Computed values

Formula; Space group; System; Functional; Result; observed
monoclinic Mo6C5; C2/m; B_C center (site 2 of 3), 1 of 15 replaced; r2SCAN meta-GGA; "lattice constant a 5.372 Å; lattice constant b 9.369 Å; lattice constant c 5.312 Å; mean distance from the doped site to its 6 nearest neighbours 2.200 Å; change in volume per atom 0.545 %"; -
trigonal CoNi2Fe3; P3m1; Pt_Ni center (next to 2 Co, 9 Fe and 3 Ni), doped with 16.7% platinum; DFT (PBEsol); "lattice constant a 3.975 Å; lattice constant c 4.900 Å; mean distance from the doped site to its 14 nearest neighbours 2.635 Å; change in volume per atom 2.894 %"; -
Nb2Cd3P4; P-43m; Al substituting for Cd, 1 in 12; r2SCAN meta-GGA; "lattice constant a 5.817 Å; mean distance from the doped site to its 4 nearest neighbours 2.388 Å; change in volume per atom -1.105 %"; -
rhombohedral InAlGa2O6; R3; -; DFT (PBE); "lattice constant a 5.132 Å; lattice constant c 13.82 Å; density 5.961 g/cm³; mean distance to the nearest neighbour 1.956 Å; mean distance from Ga to its 6 nearest neighbours 2.050 Å"; -
tetragonal Ga3SbS4; I4/mmm; Sn_Sb center, 1 of 4 replaced; DFT (PBE); "lattice constant a 5.469 Å; lattice constant c 10.91 Å; mean distance from the doped site to its 6 nearest neighbours 2.768 Å; change in volume per atom -0.205 %"; -
InSbSeTe2; R3m; -; PBE+D3(BJ); "lattice constant a 4.205 Å; lattice constant c 57.19 Å; density 6.492 g/cm³; mean distance to the nearest neighbour 2.917 Å; mean spacing of the layers 9.532 Å"; -
Ir2NbVO8; Pmmm; F substituting for O (next to 1 Ir and 2 Nb), 1 in 16; DFT (PBEsol); "lattice constant a 3.081 Å; lattice constant b 6.398 Å; lattice constant c 6.545 Å; mean distance from the doped site to its 3 nearest neighbours 2.132 Å; change in volume per atom 0.827 %"; -
trigonal GeSi2; P3m1; -; DFT (PBE); "lattice constant a 3.930 Å; lattice constant c 9.597 Å"; -
β-silicon nitride; P63/m; O_N center (site 2 of 2), 1 of 24 replaced; DFT (PBE); "lattice constant a 7.629 Å; lattice constant c 2.964 Å; mean distance from the doped site to its 3 nearest neighbours 1.817 Å; change in volume per atom 0.483 %"; -
monoclinic Ga3AsSb2; Pm; Ti_Ga center (site 3 of 6), 1 of 12 replaced; DFT (PBEsol); "lattice constant a 7.331 Å; lattice constant b 4.237 Å; lattice constant c 10.38 Å; mean distance from the doped site to its 4 nearest neighbours 2.650 Å; change in volume per atom 0.758 %"; -
monoclinic BiSb3SeTe5; Cm; -; r²SCAN+D3(BJ); "lattice constant a 7.387 Å; lattice constant b 4.267 Å; lattice constant c 20.66 Å"; -
Bi2Sb2SeSTe4; -; 2D form; DFT (PBE); "lattice constant a 4.270 Å; lattice constant b 7.394 Å; height between the outermost atoms 7.395 Å"; -
Pd; -; (001) film, about 10 Å thick; DFT (PBE); "lattice constant a 2.790 Å; mean distance to the nearest neighbour 2.767 Å; height between the outermost atoms 7.788 Å"; -
GaAlAs2; P3m1; Be substituting for Al (site 3 of 3), 1 in 12; r2SCAN meta-GGA; "lattice constant a 3.982 Å; lattice constant c 19.69 Å; mean distance from the doped site to its 4 nearest neighbours 2.303 Å; change in volume per atom -1.225 %"; -
monoclinic In2AlGaN4; Pm; -; DFT-LDA; "lattice constant a 5.375 Å; lattice constant b 3.290 Å; lattice constant c 5.757 Å"; -
orthorhombic WMoC; Pna21; -; DFT (PBE); "lattice constant a 5.219 Å; lattice constant b 6.078 Å; lattice constant c 4.743 Å; density 12.88 g/cm³; mean distance to the nearest neighbour 2.103 Å; shortest distance between two atoms 2.103 Å"; -
trigonal NiAgIn3; P3m1; -; DFT (PBE); "lattice constant a 4.643 Å; lattice constant c 5.535 Å; density 8.212 g/cm³; mean distance to the nearest neighbour 2.739 Å; shortest distance between two atoms 2.713 Å"; -
monoclinic Bi4S3Te3; Cm; -; PBE+D3(BJ); "lattice constant a 19.36 Å; lattice constant b 4.190 Å; lattice constant c 7.239 Å; density 7.496 g/cm³; mean distance to the nearest neighbour 2.923 Å; β of the conventional cell 97.29 °"; -
alpha-nickel(II) sulfide; P63/mmc; -; DFT (PBE); "lattice constant a 3.450 Å; lattice constant c 5.191 Å; density 5.634 g/cm³; mean distance to the nearest neighbour 2.377 Å; shortest distance between two atoms 2.377 Å"; a = 3.439, c = 5.348 Å (NiAs type), density 5.5 g/cm³ (NiAs type)
rhombohedral WMoS3Se; R3m; -; rev-vdW-DF2; "lattice constant a 3.205 Å; lattice constant c 37.47 Å"; -
rhombohedral LiNbWO6; R3; Zn_Li center, 1 of 4 replaced; DFT (PBE); "lattice constant a 5.248 Å; lattice constant c 13.66 Å; mean distance from the doped site to its 6 nearest neighbours 2.250 Å; change in volume per atom -0.667 %"; -
orthorhombic Rh2Co4Ni; Imm2; -; DFT (PBE); "lattice constant a 2.594 Å; lattice constant b 3.590 Å; lattice constant c 18.01 Å; density 9.908 g/cm³; mean distance to the nearest neighbour 2.467 Å; shortest distance between two atoms 2.414 Å"; -
tetragonal LiSb; P4/mmm; -; r2SCAN meta-GGA; "lattice constant a 3.173 Å; lattice constant c 4.259 Å"; -
tetragonal BaSrNb2O6; P4/mmm; -; DFT (PBE); "lattice constant a 4.097 Å; lattice constant c 8.169 Å"; -
rhombohedral aluminum carbide; R-3m; B_C center (4-fold site), doped at 1 in 12, biaxially strained by -1.5% in the (0001) plane; DFT (PBEsol); "lattice constant a 3.289 Å; lattice constant c 25.40 Å; mean distance from the doped site to its 4 nearest neighbours 1.995 Å; change in volume per atom 1.222 %"; -
monoclinic W2S3Se; C2/m; -; PBE+D3(BJ); "lattice constant a 25.27 Å; lattice constant b 3.185 Å; lattice constant c 5.512 Å; density 8.313 g/cm³; mean distance to the nearest neighbour 2.428 Å; β of the conventional cell 102.1 °"; -
Te; P4/mmm; Se substituting for Te (site 1 of 2), 12.5% Se; DFT (PBEsol); "lattice constant a 3.102 Å; lattice constant c 3.115 Å; mean distance from the doped site to its 6 nearest neighbours 3.057 Å; change in volume per atom -4.097 %"; -
tetragonal Ti4AlSi3; I4/mmm; As_Si center (next to 2 Al, 2 Si and 8 Ti), 1 of 12 replaced; DFT (PBEsol); "lattice constant a 5.469 Å; lattice constant c 7.716 Å; mean distance from the doped site to its 12 nearest neighbours 2.762 Å; change in volume per atom 0.628 %"; -
orthorhombic HfO2 (hafnia); Pbca; Zr_Hf center, doped with 6.25% zirconium; r2SCAN meta-GGA; "lattice constant a 5.165 Å; lattice constant b 5.295 Å; lattice constant c 10.15 Å; mean distance from the doped site to its 7 nearest neighbours 2.157 Å; change in volume per atom 0.143 %"; -
tetragonal Cu2NF; P-4m2; C_N center, doped with 12.5% carbon; DFT (PBEsol); "lattice constant a 2.859 Å; lattice constant c 5.586 Å; mean distance from the doped site to its 4 nearest neighbours 1.873 Å; change in volume per atom -0.335 %"; -
trigonal Hf2ZrSe6; P-3m1; -; PBE+D3(BJ); "lattice constant a 3.725 Å; lattice constant c 18.18 Å"; -
Al6InGeP6As2; P1; close pair; DFT (PBE); "lattice constant a 7.995 Å; lattice constant b 8.033 Å; lattice constant c 11.82 Å; shortest distance between the two Ge atoms 3.879 Å"; -